First-principles data

Task: estimate the transition-state theory on optB88-vdW//r2SCAN+rVV10 result for the reaction Hf(NMe2)4 → C8H23HfN4* + H* (by C-H scission; Hf(NMe2)4 = tetrakis(dimethylamido)hafnium) at a full inhibitor layer of (tert-butyl)(dimethylamino)dimethylsilane (bound by SiMe2(tBu)(NMe2) → SiC8H20N* + ½ H2; 2.0 per nm²) on bare W(110) (1.48 nm² cell, gas at 10 Pa) (remark: not checked against measurements; the inhibitors move aside, over an unknown barrier; with estimated vibrations).
Answer: k_B T² d ln k/dT for the reaction from the adsorbed state at 250 °C 2.45 eV, base-10 logarithm of the unimolecular rate constant from the adsorbed state in s⁻¹ at 250 °C -15.1 and log10 of the reaction probability per impingement at T = 250 °C -26.1

Q: What does transition-state theory on rev-vdW-DF2//r2SCAN+rVV10 give for the reaction C5H9O2* + H2 → tBuCOOH + H* at a full inhibitor layer of pivalic acid (bound by tBuCOOH → C5H9O2* + ½ H2; 3.8 per nm²) on bare Ru(0001) (1.57 nm² cell, gas at 10 Pa) (remark: r2SCAN+rVV10 missed its lab check on layers' densities and losses; a bond of the adsorbed molecule is much longer than in the gas)?
A: The k_B T² d ln k/dT for the reaction from the adsorbed state at 250 °C is 0.60 eV and the base-10 logarithm of the unimolecular rate constant from the adsorbed state in s⁻¹ at 250 °C is 7.0.

Q: What does transition-state theory on r2SCAN+rVV10 give for the reaction Hf(NEtMe)4 → Hf(NEtMe)3* + NEtMe* (opening one of the surface's Si-O bonds; Hf(NEtMe)4 = tetrakis(ethylmethylamido)hafnium) on amorphous SiO₂ with 4.1 Si-CH₃ groups/nm² (1.45 nm² cell, gas at 10 Pa) (remark: this method missed its lab check on sticking probabilities; a lower path may exist; may include the release of crowding strain; one patch of a glass that a learned potential made; the saddle covers only part of the step; the slab may have a lower form)?
A: The k_B T² d ln k/dT for the reaction from the adsorbed state at 250 °C is 1.68 eV, the lg(A/s⁻¹) for the forward reaction of the adsorbed reactant, T = 250 °C is 7.2, the base-10 logarithm of the unimolecular rate constant from the adsorbed state in s⁻¹ at 250 °C is -9.0, the log10 of the backward rate constant (s⁻¹) at 250 °C is -3.2 and the log10 of the reaction probability per impingement at T = 250 °C is -21.1.

Q: What does transition-state theory on r2SCAN+rVV10 give for the reaction Mo(CO)6 → Mo(CO)5* + CO* at a full inhibitor layer of 1-hexyne (bound by BuCCH → C6H9* + ½ H2; 5.6 per nm²) on bare (100) face of TiN (1.78 nm² cell, gas at 10 Pa) (remark: not checked against measurements; from a constrained structure, not a true saddle; its electronic state is in doubt; the inhibitors move aside, over an unknown barrier; with estimated vibrations)?
A: The k_B T² d ln k/dT for the reaction from the adsorbed state at 250 °C is 3.88 eV, the lg(A/s⁻¹) for the forward reaction of the adsorbed reactant, T = 250 °C is 10.6 and the base-10 logarithm of the unimolecular rate constant from the adsorbed state in s⁻¹ at 250 °C is -26.7.